First-principles data

## hydroxylated SiO₂(101) in the α-cristobalite phase with 4.9 single (Q³) silanol sites per nm², (cyclopentadienyl)tris(dimethylamido)hafnium adsorbed, 1.63 nm² cell
optB88-vdW//r2SCAN+rVV10 results
remark: not checked against measurements
adsorption energy for molecular (undissociated) adsorption, negative if favorable: -1.29 eV

## hydroxylated monoclinic HfO2(-111), with 2.3 terminal OH and 2.3 bridging OH per nm², bis(ethylcyclopentadienyl)ruthenium adsorbed on a full inhibitor layer of aniline (bound by aniline + OH* → C6H6N* + H2O; 4.6 per nm²), 1.31 nm² cell
optB88-vdW//r2SCAN+rVV10 results
remark: not checked against measurements
adsorption energy for molecular (undissociated) adsorption, negative if favorable: -0.79 eV

## clean (110) surface of tungsten, tris(dimethylamino)silane adsorbed on a full inhibitor layer of butanethiol (bound by BuSH → C4H9S* + ½ H2; 6.1 per nm²), 1.48 nm² cell
rev-vdW-DF2//r2SCAN+rVV10 results
remark: not checked against measurements
adsorption energy for molecular (undissociated) adsorption, negative if favorable: -0.40 eV

## O-covered TiN(111) (1 ML O in the sites the next N layer would occupy), 1/3 of the O carrying H, HfCl4 adsorbed on a full inhibitor layer of 3-hexyne (bound by hexyne + H* → C6H11*; 3.1 per nm²), 1.62 nm² cell
rev-vdW-DF2//r2SCAN+rVV10 results
remark: not checked against measurements
adsorption energy for molecular (undissociated) adsorption, negative if favorable: -0.38 eV

## clean (0001) surface of ruthenium, TiBr4 adsorbed on a full inhibitor layer of (dimethylamino)trimethylsilane (bound by SiMe3(NMe2) → SiC5H14N* + ½ H2; 1.9 per nm²), less one molecule per cell,, 1.57 nm² cell
rev-vdW-DF2//r2SCAN+rVV10 results
remark: not checked against measurements
adsorption energy for molecular (undissociated) adsorption, negative if favorable: -3.80 eV

## clean (111) surface of copper, tricarbonyl(trimethylenemethane)ruthenium adsorbed on a full inhibitor layer of butanoic acid (bound by nPrCOOH → C4H7O2* + ½ H2; 6.1 per nm²), less one molecule per cell,, 1.48 nm² cell
r2SCAN+rVV10 results
remark: not checked against measurements
adsorption energy for molecular (undissociated) adsorption, negative if favorable: -0.49 eV